## (101)-oriented intermetallic W$_2$Co surface (No. 140), film thickness 7.4 Å
r²SCAN results
theoretical band gap: 0.00 eV

## francium yttrium oxide (FrYO$_2$) (No. 194), (11$\bar{2}$0) slab, film thickness 7.1 Å
HSE06 results
theoretical band gap: 2.75 eV

## strontium scandium oxide (Sr$_2$Sc$_2$O$_5$) (No. 12), (010) slab, film thickness 8.2 Å
PBEsol results
theoretical band gap: 2.93 eV

## TlCdSb (Pnma), (010) surface, 4.9 Å film
HSE06 results
theoretical band gap: 0.73 eV

## HfTaCr (Imma)
r2SCAN+rVV10 results
theoretical band gap: 0.00 eV

## LiPoO2Br (P21/m), (010) surface, 6.1 Å film
HSEsol results
theoretical band gap: 3.83 eV

## (100)-oriented intermetallic SrNbIr surface (No. 129), film thickness 6.8 Å
HSE06 results
theoretical band gap: 0.00 eV

## Hf$_2$S$_5$Te$_3$Zr$_2$ (No. 6), freestanding sheet, 1 monolayer
rVV10 results
theoretical band gap: 0.00 eV

## VMnGa (I4mm), (110) surface, 12.6 Å film
HSE06 results
theoretical band gap: 0.00 eV

## intermetallic Mg$_3$Ru (No. 139)
HSE06 results
theoretical band gap: 0.00 eV

## rubidium zirconium bromide (Rb$_2$ZrBr$_6$) (No. 225), (111) slab, film thickness 6.1 Å
HISS results
theoretical band gap: 4.65 eV

## (11$\bar{2}$0)-oriented Mg$_2$Pb$_3$S$_3$Se$_2$ surface (No. 160), film thickness 8.1 Å
HSE06 results
remark: doubtful: the cells may differ in a second way, such as a distortion that only some of them made, so their differences needn't come from the stated change
theoretical band gap: 2.54 eV

## Y2ZrP3 (I4/mmm), (100) surface, 3.9 Å film
HSE06 results
theoretical band gap: 0.00 eV

## tungsten molybdenum silicide (WMo$_4$Si$_3$) (No. 140), (101) slab, film thickness 4.4 Å
HSE06 results
theoretical band gap: 0.00 eV

## Cr2CuAgSbS6 (C2)
M05-2X results
theoretical band gap: 2.35 eV

## neptunium palladium silicide (NpPd$_2$Si$_2$) (No. 139)
HISS results
remark: not the ground state
theoretical band gap: 0.00 eV

## (010)-oriented GeNb$_2$Ni$_2$Si surface (No. 26), film thickness 21.3 Å
HSE06 results
theoretical band gap: 0.00 eV

## scandium indium aluminum nitride (ScInAlN$_3$) (No. 15)
PBEsol results
theoretical band gap: 1.92 eV

## nickel copper selenide (Ni$_4$CuSe$_8$) (No. 216), (001) slab, film thickness 14.8 Å
rev-vdW-DF2 results
theoretical band gap: 0.00 eV

## molybdenum cobalt silicide (MoCo$_3$Si$_5$) (No. 156), (11$\bar{2}$0) slab, film thickness 5.7 Å
MGGAC results
theoretical band gap: 0.00 eV

## Cu2ZnPbS4 (Pmn21)
WC results
theoretical band gap: 0.00 eV

## lithium thallium titanium chloride (LiTl$_2$TiCl$_6$) (No. 148), (10$\bar{1}$0) slab, film thickness 6.0 Å
HSE06 results
theoretical band gap: 2.67 eV

## intermetallic ZrAgAl (No. 107)
r²SCAN results
theoretical band gap: 0.00 eV

## strontium iridium nitride (Sr$_2$IrN$_2$) (No. 139), (001) slab, film thickness 18.6 Å
r²SCAN results
theoretical band gap: 0.00 eV

## thallium scandium oxide (TlScO$_2$) (No. 46)
HSE06 results
theoretical band gap: 3.59 eV

## indium gallium antimonide (In$_5$GaSb$_6$) (No. 5), (100) slab, film thickness 20.5 Å
TM results
theoretical band gap: 0.45 eV

## In2AlGa3P4As2 (C2)
optB88-vdW results
theoretical band gap: 0.76 eV

## ZrHf2Se (Cmcm)
PBEsol results
theoretical band gap: 0.00 eV

## intermetallic Pt$_2$Cu, (001) thin film, thickness t ≈ 11 Å
r²SCAN results
theoretical band gap: 0.00 eV

## CdCu$_2$SSe$_3$Si (No. 8)
N12-SX results
theoretical band gap: 1.75 eV

## intermetallic GdPd$_2$Ga$_3$ (No. 191)
r²SCAN results
theoretical band gap: 0.00 eV

## magnesium zinc phosphide (MgZn$_2$P$_2$) (No. 164), (11$\bar{2}$0) slab, film thickness 5.9 Å
HISS results
theoretical band gap: 1.51 eV